Compound  Case  Functional  Remark  Mean initial-state O 1s binding-energy shift (relative to the same atoms without the defect) [eV]
low-density a-InGaZnO4 (ρ = 5.24 g/cm³)  10 O atoms (those within 4 Å of the defect) at an O vacancy (charge +2; the missing O was bonded to 1 In, 1 Ga and 1 Zn; nearest metals In at 2.3 Å, Zn at 2.4 Å, Ga at 2.8 Å, In at 3.1 Å and Ga at 3.4 Å)  r2SCAN  not checked against measurements; a learned potential made the glass; without the cell's charged background, about 0.2 eV higher per unit of positive charge  0.46